Computed values

| crystal | space group | case | functional | remark | result | measured |
|---|---|---|---|---|---|---|
| (311)-oriented SnGe2O6 surface | Pbcn, orthorhombic | - | r²SCAN | - | surface energy per unit area 1.42 J m-2 | - |
| ZrNb2W | Fm-3m | (331) surface | PBEsol | - | work function 3.99 eV | - |
| BaSrF4 | P4/mmm, tetragonal | - | r²SCAN | - | magnetic moment per atom 0.00 μB per atom | - |
| B4As3P | P-4m2, tetragonal | - | HSE06 | - | calculated smallest direct band-gap energy Eg,dir 1.75 eV; calculated electronic band gap Eg with SOC included 1.56 eV; density ρ 4.75 g/cc; decomposition energy ΔEd (compound minus competing phases) 30 meV atom⁻¹ | - |
| BeB2 | F-43m | - | an optimally tuned hybrid | - | calculated energy gap 1.44 eV | - |
| TiRuIr6 | Fm-3m, cubic | - | r²SCAN | - | width of the photon-energy interval showing hyperbolic behaviour 0.00 eV; chroma C* 3; L* colour parameter 87; a* (redness/greenness) -2; CIE 1976 colour parameter b* 2; lowest principal plasma energy 7.47 eV | - |
| AgHg2GaS4 | I-42m, tetragonal | - | HSE06 with spin-orbit coupling | - | calculated energy gap 1.18 eV | - |
| Ni3PdPt2O9 | P-3, trigonal | - | r2SCAN+U | - | maximum magnetic moment on an individual atom 1.66 μB; saturation magnetisation μ_0M_s 0.00 T; energy advantage of parallel spin alignment over the best alternative arrangement -4 meV per magnetic atom | - |
| A15 Nb3Ge | Pm-3n, cubic | - | r²SCAN | - | density ρ 8.56 g/cc; decomposition energy ΔEd (compound minus competing phases) 50 meV atom⁻¹; cohesive energy per atom 6.13 eV atom⁻¹; N(EF) 1.34 per eV per atom | density 8.47 g/cm³ (β-W type, X-ray density) |
| FeO2 | P4_2/mnm, tetragonal | double counting: following, bands: pbesol, kelvin: 600, wavelength: 633 | PBEsol+DMFT at 600 K with no U on the anions, paramagnetic, at long wavelengths | - | static electronic refractive index (DFT+DMFT) 3.87 | - |
| PtGe2 | Pnnm, orthorhombic | - | r²SCAN | - | r2SCAN electron-phonon resistivity at 300 K in the lowest-resistivity direction 18.65 μΩ-cm; r2SCAN electrical resistivity anisotropy ratio (max/min) 2.18; phonon-limited resistivity at 77 K from the Ziman formula (r2SCAN) 4.93 μΩ-cm; r2SCAN phonon-limited TCR at 300 K 0.356 % per K; Drude mean free time of electrons at 300 K from the r2SCAN functional 9.4 fs; r2SCAN plasma frequency 4.35 eV | - |
| PaMgCAs | P4/nmm, tetragonal | - | r²SCAN | - | magnetic moment per atom 0.00 μB per atom | - |
| Cu4Au5Al | P4/m, tetragonal | - | r²SCAN | - | density ρ 14.24 g/cc; decomposition energy ΔEd (compound minus competing phases) 5 meV atom⁻¹; cohesive energy per atom 3.76 eV atom⁻¹; N(EF) 0.29 per eV per atom | - |
| PbAl6P6Te2S24 | P1 | - | HSE06 with spin-orbit coupling | - | conduction-band-edge spin splitting calculated with HSE06 360 meV; HSE06 k-linear spin-splitting coefficient at the CBM 1.35 eV Å; HSE06 Rashba fraction of the CBM spin texture 1 %; proportion of conduction band edge spin polarization along one axis, HSE06 hybrid functional 59 %; overall uniaxial spin fraction at the conduction band minimum in HSE06 59 %; valley splitting at the valence band maximum (HSE06) 0.000 meV | - |
| Sc4Tc3Ni | Im-3m | - | linear response in PBEsol | - | electron-phonon coupling constant λ 1.07 | - |
| (0001)-oriented Na2Ta3S6 surface | R32, rhombohedral | - | r²SCAN | - | surface energy per unit area 0.47 J m-2 | - |
| BaSr2Ca2Ge2N6 | C2/m, monoclinic | - | HSE06 | - | calculated smallest direct band-gap energy Eg,dir 3.07 eV | - |
| Föppl-structure Li2O2 | - | - | r2SCAN, of the electrons alone, at long wavelengths | - | birefringence 0.309; index of refraction (n) 1.700 | - |
| TeSeO4 | Pbam, orthorhombic | - | r2SCAN+rVV10 | - | calculated energy gap 3.57 eV | - |
| (112)-oriented BeFeF4 surface | Cmcm, orthorhombic | - | r2SCAN+rVV10 | - | IP 4.58 eV | - |
| (104)-oriented YCoNiSi2 surface | I-4m2, tetragonal | - | PBEsol | - | surface energy per unit area 1.89 J m-2 | - |
| Sr2PtIn2As3 | P-6m2 | - | r2SCAN+rVV10 | - | average volume per atom 26.4 Å^3/atom | - |
| MoMn3B4 | Cmc2_1, orthorhombic | - | r²SCAN | - | maximum magnetic moment on an individual atom 2.50 μB; saturation magnetisation μ_0M_s 1.17 T; abs(P(EF)) 35 %; energy advantage of parallel spin alignment over the best alternative arrangement 38.9 meV per magnetic atom | - |
| DyMg2Rh3 | P4/mmm | - | r²SCAN | - | density ρ 8.79 g/cc; decomposition energy ΔEd (compound minus competing phases) 38 meV atom⁻¹; N(EF) 0.40 per eV per atom | - |
| AlSbO4 | Cmmm | - | r²SCAN | - | G 135 GPa; Young's modulus E 337 GPa | - |
| HgBeSe2 | I-42d | (102) surface | r2SCAN+rVV10 | - | surface energy per unit area 0.46 J m-2 | - |
| ZnHfF6 | Fm-3m, cubic | - | PBE0 | - | calculated smallest direct band-gap energy Eg,dir 9.88 eV; density ρ 4.53 g/cc; decomposition energy ΔEd (compound minus competing phases) -31 meV atom⁻¹ | - |
| Fe3Ga2Si3 | P-1, triclinic | - | r²SCAN | the magnetic order is undecided | maximum magnetic moment on an individual atom 0.43 μB; saturation magnetisation μ_0M_s 0.00 T; energy advantage of parallel spin alignment over the best alternative arrangement -1 meV per magnetic atom | - |
| Gd2O3 | C2/m, monoclinic | - | r²SCAN | - | density ρ 8.34 g/cc; decomposition energy ΔEd (compound minus competing phases) 30 meV atom⁻¹; cohesive energy per atom 7.00 eV atom⁻¹ | Gd2O3 (Ia-3): density 7.407 g/cm³ (291 K, pycnometry) |
| Sr4Hf3Si(BO3)8 | R-3, rhombohedral | - | r²SCAN | - | static dielectric constant 11.4 | - |
| Co2Ni2ZnSi5 | P-3m1, trigonal | spin-orbit: if heavy | anisotropic Eliashberg theory in r2SCAN | - | anisotropic Eliashberg Tc with the r2SCAN functional (incl. SOC correction, if any) 0.0 K | - |
| Ra3La(BO3)3 | R-3, rhombohedral | - | HSE06 | - | calculated smallest direct band-gap energy Eg,dir 5.68 eV; calculated electronic band gap Eg with SOC included 5.62 eV | - |